formula  symmetry  system  functional  result
(11-20)-oriented hexagonal Bi2Tl surface  P6/mmm  5.8 Å thick film  DFT (PBE)  nearest-neighbor distance averaged over all atoms 3.217 Å; film thickness measured between the outermost atomic centers 2.585 Å; minimum atomic pair distance r_min 3.093 Å
HfSi (hafnium monosilicide)  -  (10-10)-oriented film, about 13 Å thick, with platinum in place of the outermost silicon  DFT (PBE)  nearest-neighbor distance averaged over all atoms 2.683 Å; distance between the outermost atomic planes 12.07 Å; nearest-neighbor distance between a substituted site and the rest of the film 2.763 Å